Calculated properties

hexagonal GaN, defect pair of an iron substitutional on gallium and a fluorine substitutional on nitrogen, charge +2, spin 5/2, about Cs symmetry, nucleus: Ga with 4 N at 1.93 to 1.96 Å, 3.2 Å from the atom with the most spin, mean of 2 alike, the higher in isotropic coupling's size of 2 such
functional: HSE06
remark: the isotropic part lacks core polarization
isotropic ⁶⁹Ga hyperfine coupling a: 7.22 MHz
axial ⁶⁹Ga hyperfine coupling b (A∥ = a + 2b): 1.33 MHz

zinc-blende GaAs [F-43m], O on As's site next to Si on Ga's site, charge +1, spin 1/2, about C1 symmetry, nucleus: Ga with 4 As at 2.45 to 2.47 Å, 4.09 Å from the atom with the most spin
functional: r2SCAN on HSE06 geometries
remark: this charge is never the stable one; the isotropic part lacks core polarization; in a test radical the isotropic part was over 25% off the all-electron value
isotropic ⁶⁹Ga hyperfine coupling a: 106 MHz
axial ⁶⁹Ga hyperfine coupling b (A∥ = a + 2b): 5.06 MHz

beta-Ga$_2$O$_3$ [C2/m, No. 12], defect pair of lithium at an interstitial site and a zinc substitutional on gallium, charge +2, spin 1, on the Ga site with 4 O at a mean 1.84 Å, about Cs symmetry, nucleus: Ga with 6 O at 1.92 to 2.06 Å, 2.02 Å from the atom with the most spin, mean of 2 alike
functional: r2SCAN on HSE06 geometries
remark: the isotropic part lacks core polarization; in a test radical the isotropic part was over 25% off the all-electron value
isotropic ⁶⁹Ga hyperfine coupling a: -29.9 MHz
axial ⁶⁹Ga hyperfine coupling b (A∥ = a + 2b): 0.24 MHz